First-principles data

| crystal | case | method | remark | result |
|---|---|---|---|---|
| α-cristobalite SiO2(101) slab terminated by 4.9 single Si–OH groups per nm² of surface | etch step (*O)3SiF + CF2(g) → (*O)2SiF-CF2-*O (CF2 inserting into the Si-O back bond), A_cell = 1.63 nm² | HSE06-D3(BJ)//r²SCAN+rVV10 with a ωB97M-V cluster correction | r2SCAN+rVV10 missed its lab check on barriers | forward barrier from the adsorbed state 1.02 eV; energy of the transition state with respect to the infinitely separated reactants 0.61 eV; back-reaction barrier 1.15 eV |
| hydrogen-terminated Si(110) surface | reaction Si2H6(g) + H* → SiH3* + SiH4(g) (exchange with a surface group; the molecule's Si atom gives one of its own H atoms to the leaving group, and takes the surface's) at a surface Si atom, in-plane supercell area 1.25 nm² | RPBE//r²SCAN+rVV10 | not checked against measurements | Ea (relative to the adsorbed state) 1.75 eV; ETS − E(separated reactants) 1.87 eV; activation energy of the reverse reaction starting from the adsorbed products 1.69 eV; Ea,overall incl. desorption (largest energy increase from any state to a later one) 1.87 eV |